Q: What does RPBE//r²SCAN+rVV10 give for the reaction O-H* + MgCp2 → O-Mg(C5H5)* + CpH (first ligand exchange) on Si(100)-(2×1), with one OH and one H on each dimer, and every OH on the same side of the row (1.18 nm² cell) (remark: not checked against measurements; a ligand has slipped in that state)?
A: The adsorption energy before reaction (negative if bound) is 0.68 eV.

Task: estimate the rev-vdW-DF2//r²SCAN+rVV10 result for the ligand transfer O* + CCl4 → O-CCl3* + Cl*, which hands Cl to a top Si atom (originally bonded to 4 O) on amorphous SiO2 with 1.4 free OH per nm² (1.45 nm² cell) (remark: not checked against measurements; one patch of a glass that a learned potential made; the site is in a strained three-membered ring; the surface is metastable, as it has a lower form).
Answer: adsorption energy before reaction (negative if bound) -0.48 eV and reaction energy (from the separated reactants to the product) -1.40 eV

Task: estimate the rev-vdW-DF2//r²SCAN+rVV10 result for the etch step (*Ge)2(*GeH)SiH + H2O(g) → (*Ge)2SiH(OH) + *GeH2 (H2O breaking the Si-Ge dimer bond) on Si₀.₅Ge₀.₅(100)-(2×1) with one H per dimer atom (Si site with initial d(Si–H) = 1.49 Å and d(Si–Ge) = 2.38, 2.39, 2.44 Å, 1.22 nm² supercell) (remark: not checked against measurements; one random arrangement of the alloy).
Answer: adsorption energy before reaction (negative if bound) -0.14 eV, reaction energy (from the separated reactants to the product) -0.59 eV and reaction energy (from the separated reactants to the product, at the best site found) -0.67 eV